DFT results

compound & symmetry & method & result \\
\hline
orthorhombic intermetallic ZrTaNb & Imma & r²SCAN & bare intraband plasma frequency ħω_p 3.93 eV; smallest eigenvalue of the unscreened plasma frequency tensor 3.42 eV; lowest bulk plasmon energy 18.65 eV; solar absorptance at zero transmittance 36 %; T_vis of a 10 nm film 13 %; hyperbolic bandwidth 0.00 eV \\
rhombohedral intermetallic Pt7Ag6 & R-3m & r²SCAN & bare intraband plasma frequency ħω_p 4.46 eV; smallest eigenvalue of the unscreened plasma frequency tensor 2.41 eV; localized surface plasmon resonance quality factor −ε1/ε2 at 633 nm 0.48; solar absorptance at zero transmittance 32 %; T_vis of a 10 nm film 26 %; hyperbolic bandwidth 0.00 eV \\
NiAgSb4 & P21/c & r²SCAN & bare intraband plasma frequency ħω_p 4.23 eV; smallest eigenvalue of the unscreened plasma frequency tensor 4.15 eV; lowest bulk plasmon energy 15.83 eV; localized surface plasmon resonance quality factor −ε1/ε2 at 633 nm 0.29; solar absorptance at zero transmittance 32 %; T_vis of a 10 nm film 14 % \\
cubic palladium gold silicide (PdAuSi) & F-43m & r²SCAN & bare intraband plasma frequency ħω_p 8.57 eV; lowest bulk plasmon energy 16.21 eV; localized surface plasmon resonance quality factor −ε1/ε2 at 633 nm 4.9; solar absorptance at zero transmittance 18 %; T_vis of a 10 nm film 59 %; ⟨ε2^inter⟩ (800–2500 nm) 9.3 \\
hexagonal intermetallic ZrPtGa & P-62m & r²SCAN & bare intraband plasma frequency ħω_p 3.22 eV; smallest eigenvalue of the unscreened plasma frequency tensor 0.84 eV; lowest bulk plasmon energy 15.54 eV; solar absorptance at zero transmittance 46 %; T_vis of a 10 nm film 16 %; hyperbolic bandwidth 0.53 eV \\
Y3BiS2 & P-3m1 & r²SCAN & bare intraband plasma frequency ħω_p 3.12 eV; smallest eigenvalue of the unscreened plasma frequency tensor 2.17 eV; lowest bulk plasmon energy 16.40 eV; localized surface plasmon resonance quality factor −ε1/ε2 at 633 nm 0.71; solar absorptance at zero transmittance 48 %; T_vis of a 10 nm film 58 % \\
tetragonal intermetallic CrFeRh4Ga2 & P4/mmm & r²SCAN & bare intraband plasma frequency ħω_p 1.95 eV; smallest eigenvalue of the unscreened plasma frequency tensor 1.87 eV; lowest bulk plasmon energy 14.62 eV; solar absorptance at zero transmittance 45 %; T_vis of a 10 nm film 18 %; hyperbolic bandwidth 0.00 eV \\
Mg2CuIn8 & P4/mmm & r²SCAN & bare intraband plasma frequency ħω_p 7.80 eV; lowest bulk plasmon energy 11.49 eV; localized surface plasmon resonance quality factor −ε1/ε2 at 633 nm 2.0; solar absorptance at zero transmittance 12 %; T_vis of a 10 nm film 14 %; hyperbolic bandwidth 0.00 eV \\
LaPd2Si2 & P4/nmm & r²SCAN & bare intraband plasma frequency ħω_p 4.57 eV; smallest eigenvalue of the unscreened plasma frequency tensor 2.97 eV; lowest bulk plasmon energy 15.19 eV; localized surface plasmon resonance quality factor −ε1/ε2 at 633 nm 0.20; solar absorptance at zero transmittance 42 %; T_vis of a 10 nm film 36 % \\
tetragonal intermetallic Y3MgIr2 & P4/mmm & r²SCAN & bare intraband plasma frequency ħω_p 4.47 eV; smallest eigenvalue of the unscreened plasma frequency tensor 3.27 eV; lowest bulk plasmon energy 11.13 eV; localized surface plasmon resonance quality factor −ε1/ε2 at 633 nm 0.34; solar absorptance at zero transmittance 40 %; T_vis of a 10 nm film 40 % \\
cubic intermetallic YMgNiCu & F-43m & r²SCAN & bare intraband plasma frequency ħω_p 5.73 eV; lowest bulk plasmon energy 12.71 eV; localized surface plasmon resonance quality factor −ε1/ε2 at 633 nm 0.66; solar absorptance at zero transmittance 32 %; T_vis of a 10 nm film 39 %; ⟨ε2^inter⟩ (800–2500 nm) 25 \\
monoclinic titanium tungsten carbide (Ti5WC6) & C2/m & r²SCAN & bare intraband plasma frequency ħω_p 4.93 eV; smallest eigenvalue of the unscreened plasma frequency tensor 4.59 eV; lowest bulk plasmon energy 13.10 eV; solar absorptance at zero transmittance 50 %; T_vis of a 10 nm film 29 %; hyperbolic bandwidth 0.00 eV \\
monoclinic intermetallic Ta5Ru6In & P2/m & r²SCAN & bare intraband plasma frequency ħω_p 3.41 eV; smallest eigenvalue of the unscreened plasma frequency tensor 2.66 eV; lowest bulk plasmon energy 23.08 eV; solar absorptance at zero transmittance 44 %; T_vis of a 10 nm film 16 %; hyperbolic bandwidth 0.00 eV \\
CoNiPt4 & P4/mmm & r²SCAN & bare intraband plasma frequency ħω_p 7.01 eV; smallest eigenvalue of the unscreened plasma frequency tensor 5.83 eV; localized surface plasmon resonance quality factor −ε1/ε2 at 633 nm 0.64; solar absorptance at zero transmittance 26 %; T_vis of a 10 nm film 18 %; hyperbolic bandwidth 0.00 eV \\
tetragonal intermetallic LaPd4In6 & I-42m & r²SCAN & bare intraband plasma frequency ħω_p 2.91 eV; smallest eigenvalue of the unscreened plasma frequency tensor 2.54 eV; lowest bulk plasmon energy 11.42 eV; localized surface plasmon resonance quality factor −ε1/ε2 at 633 nm 0.11; solar absorptance at zero transmittance 42 %; T_vis of a 10 nm film 21 % \\
tetragonal intermetallic CaAgAl6 & P4/mmm & r²SCAN & bare intraband plasma frequency ħω_p 4.34 eV; smallest eigenvalue of the unscreened plasma frequency tensor 3.64 eV; lowest bulk plasmon energy 12.99 eV; solar absorptance at zero transmittance 39 %; T_vis of a 10 nm film 11 %; hyperbolic bandwidth 0.00 eV \\